First-principles data

formula & space group & system & functional & remark & equilibrium E_a for C-vacancy-assisted diffusion from the ground-state site, Ta-rich [eV] & equilibrium activation energy Q for diffusion via C vacancies in the C-rich limit, measured from its lowest-energy site [eV] \\
\hline
TaC & Fm-3m & Ni solute, chemical potentials bounded by the elemental phases or spontaneous vacancy formation, competing compounds not considered & r²SCAN & this method missed its lab check & 2.66 & 3.76 \\